DFT results

| Crystal | System | Theory | Remark | Shortest interatomic distance between a substituted site and the remainder of the film [Å] |
|---|---|---|---|---|
| La5Ir2Zn5 | (100) film, film thickness ~12 Å, plane indexed on the ordered lattice, Sm replacing the outermost La atoms | GGA-PBEsol | doubtful: the cells may differ in a second way, such as a distortion that only some of them made, so their differences needn't come from the stated change | 2.929 |
| Au5Cu4 | (001) film, thickness ≈ 7 Å, Li substituted for the outermost Au | GGA-PBEsol | doubtful: the result may have an error that comes from the set-up or the analysis | 2.561 |
| Mg4AgIn5 | (110) film, thickness ≈ 9 Å, Cd substituted for the outermost In | GGA-PBEsol | doubtful: a label or description may not fit the structure that was computed | 2.946 |
| SrMgAg2Ga2 | (10-10) film, thickness ≈ 12 Å, Au substituted for the outermost Ag | GGA-PBEsol | doubtful | 2.492 |